* bare Pt(111) surface relative to amorphous SiO<sub>2</sub> with 4.1 OH nm⁻², initial uptake of tricarbonyl(trimethylenemethane)ruthenium after the inhibitor acetylacetone (enol) (100 Pa; a full layer wherever it stays), precursor at 10 Pa: transition-state theory on optB88-vdW//r²SCAN+rVV10 (no better than guessing on published processes) (remark: r2SCAN+rVV10 missed its lab check on sticking probabilities; first steps on ideal surfaces, not a film's selectivity; one patch of a glass that a learned potential made; the reference surface relaxed to a lower form; the slab has a lower form; this approach missed its lab check on selectivity; uptake on Pt(111) may be too high) base-10 logarithm of the uptake rate on Pt(111) relative to SiO<sub>2</sub> at 150 °C -13.3